Q: What does r²SCAN give for Lu4Cu3Ag (Im-3m)?
A: The shear modulus is 41 GPa and the Young's modulus is 105 GPa.

Q: What does r²SCAN0 give for Lu5CdSc5SiO18 (Pc)?
A: The volume is 12.4 Å³/atom.

Q: What does r²SCAN give for Ti2InN MAX phase?
A: The net magnetic moment is 0.00 μB/atom.

Q: What does r²SCAN give for RhZnAl2 (P63mc)?
A: The energy above competing phases is 25 meV/atom and the states at Fermi level is 0.22 per eV per atom.

Task: estimate the r²SCAN result for monoclinic BaScSiO4F (C2/c).
Answer: net magnetic moment 0.00 μB/atom

Q: What does HSE give for Ca2Mo3O8 (R3m)?
A: The volume is 12.3 Å³/atom.

Q: What does r²SCAN give for orthorhombic TiCu6Ga6 (Immm)?
A: The shear modulus is 69 GPa and the Young's modulus is 176 GPa.

Task: estimate the r²SCAN result for monoclinic Mg5Zn4O9 (C2/m).
Answer: volume 9.5 Å³/atom

Task: estimate the r²SCAN result for the (110) face of tetragonal SrZn4 (I4/mmm).
Answer: work function 3.61 eV

Q: What does the study of doping limits (r²SCAN, against HSE06's band edges) give for LiSiSe2 (P-1)?
A: The n-type doping limit below the conduction-band bottom is 0.72 eV, the p-type doping limit above the valence-band top is 0.85 eV and the lower doping limit is 0.72 eV.

Q: What does r²SCAN+rVV10 give for orthorhombic Rb3SbTe4 (Pnma)?
A: The net magnetic moment is 0.00 μB/atom.

Task: estimate the HSE result for CuAsSe (Pbcn).
Answer: calculated least direct gap 0.63 eV

Task: estimate the r²SCAN result for tetragonal Rb2AgTaO4 (P4/mmm).
Answer: net magnetic moment 0.00 μB/atom

Task: estimate the r²SCAN result for hexagonal Nd3BeAlSe3S4 (P63mc).
Answer: shear modulus 31 GPa and Young's modulus 79 GPa

Task: estimate the r²SCAN+U result for the (01-12) face of rhombohedral VSiO3 (R-3).
Answer: surface energy 1.44 J/m2

Task: estimate the r²SCAN result for the (100) face of orthorhombic TiFeGe2 (Pbam).
Answer: surface energy 1.53 J/m2

Task: estimate the r²SCAN result for a neutral N vacancy (V_N) in triclinic YbHf6O10N2 (P1) (remark: unsure).
Answer: change of the net moment by a vacancy 0.00 μB

Task: estimate the a learned potential, on slabs that it relaxed and DFT didn't result for orthorhombic Cs2SnTe4 (Pnma).
Answer: mean surface energy of the equilibrium shape, from slabs that a learned potential relaxed and DFT didn't 0.28 J/m², share of the equilibrium shape on its main form of face, from slabs that a learned potential relaxed and DFT didn't 41 %, flatness of the equilibrium shape, from slabs that a learned potential relaxed and DFT didn't 1.12, elongation of the equilibrium shape, from slabs that a learned potential relaxed and DFT didn't 1.48 and sphericity of the equilibrium shape, from slabs that a learned potential relaxed and DFT didn't 0.91

Q: What does r²SCAN+rVV10 give for tetragonal NaLiLa4Co2Zn2B2 (P4mm)?
A: The net magnetic moment is 0.02 μB/atom.

Task: estimate the r²SCAN result for tetragonal KFe10Ge4As (P4/m).
Answer: formation energy 0.03 eV/atom

Q: What does r²SCAN give for LiWMoAl2B2 (Cmcm)?
A: The density is 7.13 g/cm³, the energy above competing phases is 46 meV/atom, the cohesive energy is 5.29 eV/atom and the states at Fermi level is 0.32 per eV per atom.

Task: estimate the r²SCAN result for the (3-1-21) face of rhombohedral Ti6Ru7Al (R-3).
Answer: surface energy 3.06 J/m2

Q: What does HSE give for RbSr3Cu11AuO16 (Imm2) (remark: the magnetic order is undecided)?
A: The largest atomic moment is 0.70 μB, the magnetisation is 0.03 T and the lead of parallel spins over the best other order is -81 meV per magnetic atom.

Task: estimate the r²SCAN result for tetragonal Pr7AuV4O16(AsO4)4 (I-42m).
Answer: formation energy -2.64 eV/atom